DFT results

[r2SCAN] arsenolite (arsenious oxide) in Fd-3m: ρ = 3.72 g/cm3, E_coh per atom = 4.11 eV per atom [measured: density = 3.865 g/cm³ (arsenolite (cubic), 298 K), cohesive energy = 4.1007 eV per atom (arsenolite, 0 K)]
[PBEsol] C4VW3 in P6_3mc: volume = 9.9 Å³ per atom
[r2SCAN+rVV10] α-LaS2 in P21/c: shear modulus = 41 GPa, Young modulus = 105 GPa
[r2SCAN] ThSiS4 in I41/amd: volume = 24.9 Å³ per atom
[r2SCAN] Hf4NO in P2_1/c: shear modulus = 117 GPa, Young modulus = 291 GPa
[r2SCAN] Al2NiPt6 in Fmmm, (001) facet: work function φ = 5.16 eV
[PBEsol] BaLaO8Y4 in Pmn2_1: bulk modulus B = 128 GPa
[HSE06] MoN4Y2 in Pnma: E_f = -1.28 eV per atom
[G₀W₀@r2SCAN (with r2SCAN's spin-orbit coupling added)] Se4Te2W3 in P3m1: calculated G0W0+SOC direct band gap = 0.78 eV, lowest direct bandgap relative to the fundamental bandgap (one-shot GW with spin-orbit interaction) = 0.19 eV
[r2SCAN, against HSE06's band edges] calcium silicon nitride in P2_12_12_1, B_Si defect: ionisation energy EA of the boron acceptor measured from the valence-band edge = 1.10 eV, energy separation between the deepest defect level and the nearest band edge = 1.10 eV
[r2SCAN] Zn30SiTe29 in P1 (remark: the magnetic order is undecided): magnetization M = 0.02 Bohr magnetons per atom
[derived from HSE06, and from the study of a defect (r2SCAN, against HSE06's band edges, with one trapped carrier's self-interaction removed)] silicon(IV) selenide in I-42d, B_Si defect: distance from the dopant's acceptor transition level to the nearer of the VBM and CBM = 1.54 eV
[r2SCAN] C6NaTa6 in I4/mmm, He_i defect: binding energy of a single interstitial He atom = -1.03 eV, relaxation volume of one He interstitial = 3.5 Å^3, net spin moment change of the simulation cell after inserting one helium atom = 0.00 μB
[r2SCAN] La2Ni3PdSb4 in P-4m2: calculated bandgap = 0.00 eV
[py-sc-fermi, on r2SCAN's energies with HSE06's band edges] rock-salt MgS in Fm-3m, put: Y, on: cation, density: saturated, kelvin: 300, level: hse06-edges: log₁₀(ne/cm⁻³) at 300 K = 14.6, log10 of the dissolved donor concentration in cm⁻³ = 18.6, EC − EF at 300 K = 0.28 eV
[r2SCAN] BaMg2GaAlN4 in P2/m: E_f = -1.00 eV per atom